ZnSr2O2Cl2 (I4/mmm, #139) | HSE | V/N: 18.2 Å^3/atom